Computed values

compound, symmetry, functional, V/N [A^3/atom]
Si6GeSn5, P3m1, PET-OMat-S+D3(BJ) (machine-learned potential), 26.2